DFT (PBEsol) gives rhombohedral Zn<sub>3</sub>HgS<sub>2</sub>Se<sub>2</sub> (space group R3m) (+1% biaxial strain in the (0001) plane) a volume per atom of 22.5 A^3/atom. MGGAC predicts that monoclinic SbS<sub>2</sub> (space group C2/m) has a hole effective mass (harmonic mean over directions) of 0.565 mₑ.